First-principles data

BaSrIr2Ge6 in #38 was studied in PBEsol, where its volume equals 20.3 A^3/atom.